Calculated properties

| crystal | space group | experimental value | theory | remark | formation enthalpy [eV atom⁻¹] |
|---|---|---|---|---|---|
| zinc indium selenide (ZnIn2Se4) | Fd-3m | - | TPSS | doubtful: it includes the strain energy of another functional's geometry | -0.56 |
| Mn2SeTe | P4/mmm | - | PBEsol | not the ground state; doubtful: it includes the strain energy of another functional's geometry | 0.01 |
| InBP2 | P3m1 | - | optB88-vdW | doubtful: it includes the strain energy of another functional's geometry | 0.10 |
| CNa6Te | P-6m2 | - | PBEsol | - | 0.22 |
| Pd4FePt3 | I4/mmm | - | PBE | doubtful: it includes the strain energy of another functional's geometry | -0.06 |
| Ag2Mg | Immm | - | r2SCAN | doubtful: it includes the strain energy of another functional's geometry | -0.15 |
| O2SnTi | R-3m | - | SevenNet-l3i5 (machine-learned potential) | - | -2.06 |
| AlCaGaTe4 | I222 | - | MACE-MPA-0 (machine-learned potential) | - | -0.74 |
| CFe4SnTi2 | P4/mmm | - | PBEsol | doubtful: it includes the strain energy of another functional's geometry | 0.17 |
| AsIn2Sb | P3m1 | - | PBE | - | -0.16 |
| ClMg2P | P-6m2 | - | PET-OMat-S (machine-learned potential) | - | -1.00 |
| strontium zirconium oxide (SrZrO3) | R3m | SrZrO3 (Pnma): formation enthalpy = -422.6 kcal/mol, or -3.665 eV/atom (298 K) | PW91 | doubtful: it includes the strain energy of another functional's geometry | -3.37 |
| Si3Sn3V10 | P-62m | - | r2SCAN | - | -0.15 |
| YNi3GaBi | P-6m2 | - | PBE | doubtful: it includes the strain energy of another functional's geometry | -0.14 |
| Mg4HfZrO8 | C2/m | - | r2SCAN+rVV10 | - | -3.28 |
| Au3RbS2 | C2/m | - | optB88-vdW | doubtful: it includes the strain energy of another functional's geometry | -0.38 |
| GeSb2Sc2Te7 | P3m1 | - | rev-vdW-DF2 | - | -0.57 |
| S2Se2TiZr | P3m1 | - | r2SCAN+rVV10 | - | -1.56 |
| N4Sc3Ti | Pm-3m | - | PBE | - | -1.86 |
| MnTe2Zn | P-6m2 | - | PBEsol | - | 0.01 |
| BaTe3Zr | P6_3/mmc | - | PET-OMat-S (machine-learned potential) | - | -1.18 |
| SnSi2CGe2 | P3m1 | - | rev-vdW-DF2 | - | 0.29 |
| La3NbO7 | Cmmm | - | PBE | - | -3.28 |
| TiTaO4 | I-4m2 | - | PBE | - | -2.86 |
| ZrMoCSi | R3m | - | LAK | doubtful: it includes the strain energy of another functional's geometry | -0.32 |
| AgF2Li | I-42d | - | SevenNet-0+D3(BJ) (machine-learned potential) | doubtful: it relaxed to a cell whose proportions differ from the given one's by over 8% | -1.90 |
| Mg2PbS5Sn2 | I4/mmm | - | PET-OMat-S (machine-learned potential) | - | -0.78 |
| MoNSiW | Pmm2 | - | PBE | - | -0.11 |
| Ni3Sn3Sb | Cm | - | revPBE | doubtful: it includes the strain energy of another functional's geometry | -0.19 |
| HfSi2N4 | Pm | - | PET-MAD-S 1.6 (machine-learned potential) | - | -1.25 |
| RuB4 | Pnnm | - | PET-OMat-S (machine-learned potential) | - | 0.00 |
| C2Ge5Sn3 | Imm2 | - | revPBE+D3(BJ) | doubtful: it includes the strain energy of another functional's geometry | 0.57 |